{"formula": "hexagonal InSn", "sg": "P-6m2", "case": "Cd on the In site (Cd_In), 1 out of 18", "xc": "r2SCAN", "remark": "doubtful", "mean density of states in a window of roughly ±0.4 eV centred on E_F [states/eV per atom]": 0.465}